First-principles data

La2Co5B4 (space group Fmmm), Rh substituting for Co (site 2 of 3), 1 in 15 by TM (remark: doubtful: it includes the strain energy of another functional's geometry) => substitution energy -0.40 eV
In₃Ni₂ (space group #164), Mn substitutional on In (11-fold site), sublattice concentration 1/18 by GAM (remark: doubtful: it includes the strain energy of another functional's geometry) => substitution energy 0.39 eV
Cu₃Co₃S₈ (space group #166), Fe substitutional on Cu (6-fold site), sublattice concentration 1/6 by r2SCAN (remark: doubtful) => substitution energy -1.16 eV
PtN2 (space group Pa-3), Be substituting for Pt, 1 in 8 by r2SCAN => substitution energy 0.46 eV